Computed values

DFT (r2SCAN) predicts that Rh2LaCa (P4/mmm) has an interband ε2 at 0.5 eV of 24, an interband ε2 at 0.75 eV of 35, an interband ε2 at 1 eV of 35, an interband ε2 at 1.25 eV of 26, an interband ε2 at 1.5 eV of 20 and an interband ε2 at 2 eV of 14.